DFT results

| compound | system | method | average Ce–O bond distance for coordinated phosphoryl groups [Å] | average Ce–Ow bond distance [Å] | no. of H-bonds donated to outer H₂O | number of H-bonds accepted from outer-shell waters |
|---|---|---|---|---|---|---|
| aqueous-phase [Ce(H₂PO₄)(H₂O)₈]3+ | tricapped trigonal prismatic, singlet, ligand bound by 1 phosphoryl O, protonated at phosphoryl O ×2; ligand, in any protonation state: phosphate | B3LYP-D4/C-PCM with 12 explicit outer waters | 2.162 | 2.500 | 14 | 3 |